HgZn2S2Te (P3m1, No. 156) | GGA-PBEsol | volume 23.9 Å³ per atom
herzenbergite (SnS), -2.25% axial strain along [010] at fixed cross-section | SCAN+rVV10 | uniaxial stress (tension positive) -1.899 GPa
NaC2O2 (C2/m, No. 12) | r2SCAN meta-GGA (remark: doubtful) | effective mass of electrons 2.96 m_0
SbAlPAs (P-4m2, No. 115) | PET-MAD-S 1.6 (machine-learned potential) | min. optical phonon freq. at Γ (imag. as negative) -91.91 1/cm